Simulation summary

formula, space group, system, experimental value, functional, remark, result
cubic ordered Mg2Sn0.5Si0.5O4, "F-43m, No. 216", -, -, GGA-PBEsol, -, ν (Hill average) 0.283; longitudinal acoustic velocity (polycrystalline average) 7.905 km/s; shear sound speed (polycrystalline) 4.351 km/s; Debye temperature from elastic constants 660.9 K
cubic thorium monocarbide, "Fm-3m, No. 225", at the lattice parameters of ThN, -, GGA-PBEsol, without LO-TO splitting, highest optical phonon frequency at Γ 319 cm^-1
tetragonal iridium palladium nickel germanide IrPd2NiGe2, "P-4m2, No. 115", "ε_[100] = +2.4%, uniaxial", -, r²SCAN, -, theoretical bandgap 0.00 eV
Al, Fm-3m, -, "shear modulus = 26 GPa (fcc), Young's modulus = 69 GPa (wire), C11 = 107.3 GPa (fcc, single crystal, 298 K), C12 = 60.8 GPa (fcc, single crystal)", GGA-PBE, -, density of states within about 0.2 eV of the Fermi energy 0.390 states/eV per atom; ⟨v_F⟩ 15.01 10⁵ m/s; G_VRH 36.56 GPa; Young's modulus (Voigt–Reuss–Hill average) 96.03 GPa; elastic constant C11 128.6 GPa; elastic constant C12 64.27 GPa